Simulation summary

Formula, System, Functional, Widest Cl–Zr–Cl angle [deg]
gaseous Zr(CH2Ph)Cl3, name: (benzyl)trichlorozirconium, ωB97X-D3(BJ), 112